First-principles data

solid Hf2(acac)2(OiPr)6 (molecular crystal, space group P-1, 1 formula unit per primitive cell, hypothetical packing copied from the Zr analogue) was studied in rev-vdW-DF2, where its mean bond length ⟨d(Hf–O)⟩ equals 2.083 Å, its mean Hf–Hf distance across the bridging ligands equals 3.442 Å, its min. intermol. H-H dist. equals 2.17 Å, its closest intermolecular C···H contact equals 2.86 Å and its min. intermol. C-C dist. equals 3.61 Å.